First-principles data

- GeSn₃ (space group No. 122): LDA average volume per atom 30.0 Å3/atom
- Cu₂Al₂S₃Te (space group No. 5): PBEsol average volume per atom 20.0 Å3/atom
- TiAl3-type Pd₃In (space group No. 139), +1% biaxial strain in the (110) plane: PBEsol lowest zone-center optical phonon frequency (negative if imaginary) 134.3 1/cm
- Zr₆ZnAg (space group No. 200): r²SCAN E_f -0.08 eV atom⁻¹
- W₂TiSiC₄ (space group No. 156), +2% biaxial strain in the (0001) plane, other dimensions held: PET-MAD-S 1.6 (machine-learned potential) (remark: without LO-TO splitting) maximum zone-center phonon frequency (no LO-TO splitting) 737 1/cm
- CsBrCl₂ (space group No. 166): PBEsol mh* (harmonic average over directions) 1.972 mₑ, VRH shear modulus G 6.59 GPa, E_Hill 16.87 GPa, c11 23.12 GPa, c12 9.33 GPa
- ScPtZn (space group No. 63): HSE06 theoretical E_gap 0.00 eV
- RaB2H6 (space group R3m): PBEsol average volume per atom 11.3 Å3/atom
- K2Li4BiSb (space group Pmm2), -2.25% uniaxial strain along [001], other dimensions held: PBEsol lowest zone-center optical phonon frequency (negative if imaginary) 63.91 1/cm
- InAl₂PAs₂ (space group No. 119), at 2 GPa: PET-OMat-S (machine-learned potential) isotropic average of the lattice thermal conductivity tensor at 300 K 16.63 W/m·K, 300 K lattice thermal conductivity (LTC) transverse to the c axis 19.44 W/m·K, isotropic average of the lattice thermal conductivity tensor at 300 K in the absence of isotopic disorder 16.65 W/m·K
- orthorhombic CrB, +1.2% shear strain between [100] and [010]: r²SCAN mean distance to the closest neighbouring atom 1.956 angstrom, shortest Cr–neighbor distance in the first coordination shell 2.142 angstrom, longest Cr bond length in the first coordination shell 2.258 angstrom
- 2H-CuAlO₂ (space group No. 194): r²SCAN isotropic average of the lattice thermal conductivity tensor at 300 K 64.69 W/m·K, 300 K lattice thermal conductivity (LTC) transverse to the c axis 57.02 W/m·K, κL,c(300 K) 80.06 W/m·K, isotropic average of the lattice thermal conductivity tensor at 300 K in the absence of isotopic disorder 65.68 W/m·K [expt.: CuAlO2 (delafossite, R-3m): thermal conductivity 3.5 W/(m K) (298 K, bulk material), thermal conductivity 3.5 W/(m K) (298 K)]
- B2 TiRu (space group Pm-3m), -4.5% uniaxial strain along [111]: r²SCAN average DOS within approximately ±0.2 eV of the Fermi level 0.228 states/eV per atom, ⟨vF⟩ 7.566 10⁵ m/s, ΔE vs. the undeformed cell 24.94 meV/atom, uniaxial stress (+ tensile, − compressive) -12.77 GPa
- Mg4Bi2O (space group I4/mmm): HSEsol lowest zone-center optical phonon frequency (negative if imaginary) 66.13 1/cm
- LaPtSbO₆ (space group No. 149), -0.8% biaxial strain in the (0001) plane: PBEsol low-frequency dielectric constant 13.7
- Sr₄N₂HBr (space group No. 166): TPSS me* 0.78 mₑ
- GaGe (space group No. 36): r²SCAN E_f 0.07 eV atom⁻¹
- MgScTi (space group P3m1): HSE12 theoretical E_gap 0.00 eV
- CuAgAl₂C₂O₂Cl₈ (space group No. 1): HSE06+D3(BJ) average volume per atom 23.6 Å3/atom
- CsRb₂BiF₆ (space group No. 146): r²SCAN mh* (harmonic average over directions) 3.189 mₑ
- CsErS₂ (space group No. 166): PBEsol average volume per atom 27.7 Å3/atom
- Ti₂Al (space group No. 139): r²SCAN lattice parameter a 3.175 angstrom, c 9.869 angstrom, density 4.098 g/cm³, mean distance to the closest neighbouring atom 2.783 angstrom
- Y₂InGa (space group No. 38): PBEsol bulk modulus B0 68 GPa
- ZnSnF₆ (space group No. 225): PET-MAD-S 1.6 (machine-learned potential) VRH shear modulus G 33.15 GPa, E_Hill 88.47 GPa, c11 188.8 GPa, c12 39.19 GPa, c44 17.85 GPa, Poisson's ratio (Voigt–Reuss–Hill average) 0.334
- CaY4Se7 (space group Cm): HSE06 theoretical E_gap 1.47 eV
- Zr2MgIn (space group Cmmm): MS0 average volume per atom 21.8 Å3/atom
- YRhAuAg (space group No. 47): r²SCAN+SOC theoretical E_gap 0.00 eV
- Ta2MoSi (space group P42/mmc): PBEsol (remark: without LO-TO splitting) maximum zone-center phonon frequency (no LO-TO splitting) 305 1/cm
- Be₂SSe (space group No. 115), at 3 GPa: SOGGA theoretical E_gap 2.10 eV
- Pt5Au (space group P4/mmm), +2.4% biaxial strain in the (001) plane: HSE12 average DOS within approximately ±0.2 eV of the Fermi level 0.680 states/eV per atom, mean in-plane stress (negative in compression) -2.309 GPa
- Nb₅V (space group No. 65): r²SCAN density 8.253 g/cm³, mean distance to the closest neighbouring atom 2.764 angstrom, lattice parameter a 4.632 angstrom, length of lattice vector b 13.74 angstrom, c 3.260 angstrom, ⟨d⟩ from the V site to its 8 NNs 2.789 angstrom
- Mg₂CdSe₃ (space group No. 36): r²SCAN frequency of the highest optical mode at Γ in the computed cell 288.4 1/cm